compound; space group; system; theory; remark; result
Si2BP; R3m; temperature: 300, grain: 20; r2SCAN meta-GGA; without scattering by electrons; "lattice thermal conductivity in its best direction at 300 K by the Boltzmann equation in r2SCAN 79.98 W/(m K); mean lattice thermal conductivity with one isotope of each element at 300 K by the Boltzmann equation in r2SCAN 74.52 W/(m K); lattice thermal conductivity along a at 300 K by the Boltzmann equation in r2SCAN 66.32 W/(m K); lattice thermal conductivity along b at 300 K by the Boltzmann equation in r2SCAN 66.32 W/(m K); lattice thermal conductivity along c at 300 K by the Boltzmann equation in r2SCAN 79.98 W/(m K)"
Th2N2Te; I4/mmm; -; r2SCAN meta-GGA; -; lattice thermal conductivity in its best direction at 300 K by the Boltzmann equation in r2SCAN 14.46 W/(m K)
LaCdAsO; P4/nmm; -; r2SCAN meta-GGA; -; lattice thermal conductivity in its best direction at 300 K by the Boltzmann equation in r2SCAN 4.52 W/(m K)
FeTiTe; F-43m; -; r2SCAN meta-GGA; -; lattice thermal conductivity in its best direction at 300 K by the Boltzmann equation in r2SCAN 24.16 W/(m K)
MgAl2SiN4; Pmn21; temperature: 300; r2SCAN meta-GGA; -; "lattice thermal conductivity in its best direction at 300 K by the Boltzmann equation in r2SCAN 107.44 W/(m K); mean lattice thermal conductivity with one isotope of each element at 300 K by the Boltzmann equation in r2SCAN 107.90 W/(m K); share of the heat-carrying phonons' scattering that is by four-phonon collisions at 300 K by the Boltzmann equation in r2SCAN 2.0 %; free path beyond which half of the heat is carried at 300 K by the Boltzmann equation in r2SCAN 275.8 nm; lattice thermal conductivity along a at 300 K by the Boltzmann equation in r2SCAN 103.40 W/(m K); lattice thermal conductivity along b at 300 K by the Boltzmann equation in r2SCAN 99.39 W/(m K)"
Rb2SnAs2; Ibam; -; r2SCAN meta-GGA; -; lattice thermal conductivity in its best direction at 300 K by the Boltzmann equation in r2SCAN 1.26 W/(m K)
Lu3AlO6; R-3; -; r2SCAN meta-GGA; -; lattice thermal conductivity in its best direction at 300 K by the Boltzmann equation in r2SCAN 11.95 W/(m K)
AgCuGa2Se4; I-4; -; r2SCAN meta-GGA; -; lattice thermal conductivity in its best direction at 300 K by the Boltzmann equation in r2SCAN 2.20 W/(m K)
Nd3NTe3; Pnma; -; r2SCAN meta-GGA; -; lattice thermal conductivity in its best direction at 300 K by the Boltzmann equation in r2SCAN 2.18 W/(m K)
CdRh2O4; Fd-3m; -; r2SCAN meta-GGA; -; lattice thermal conductivity in its best direction at 300 K by the Boltzmann equation in r2SCAN 25.03 W/(m K)
MgCdTe2; R3m; -; r²SCAN+rVV10; -; lattice thermal conductivity in its best direction at 300 K by the Boltzmann equation in r2SCAN 6.07 W/(m K)
TlLaF4; Pnma; temperature: 300; r2SCAN meta-GGA; -; "lattice thermal conductivity in its best direction at 300 K by the Boltzmann equation in r2SCAN 1.31 W/(m K); mean lattice thermal conductivity with one isotope of each element at 300 K by the Boltzmann equation in r2SCAN 0.95 W/(m K); share of the heat-carrying phonons' scattering that is by four-phonon collisions at 300 K by the Boltzmann equation in r2SCAN 23.0 %; free path beyond which half of the heat is carried at 300 K by the Boltzmann equation in r2SCAN 2.4 nm; lattice thermal conductivity along a at 300 K by the Boltzmann equation in r2SCAN 0.93 W/(m K); lattice thermal conductivity along b at 300 K by the Boltzmann equation in r2SCAN 1.31 W/(m K)"
double perovskite barium zinc tungstate; -; -; r2SCAN meta-GGA; -; lattice thermal conductivity in its best direction at 300 K by the Boltzmann equation in r2SCAN 4.54 W/(m K)
Cu2InAlTeS3; P1; -; r2SCAN meta-GGA; -; lattice thermal conductivity in its best direction at 300 K by the Boltzmann equation in r2SCAN 5.48 W/(m K)
skutterudite Sn3Ir2S3; -; -; r2SCAN meta-GGA; -; lattice thermal conductivity in its best direction at 300 K by the Boltzmann equation in r2SCAN 10.95 W/(m K)
BaSrO2; R-3m; -; r2SCAN meta-GGA; -; lattice thermal conductivity in its best direction at 300 K by the Boltzmann equation in r2SCAN 4.00 W/(m K)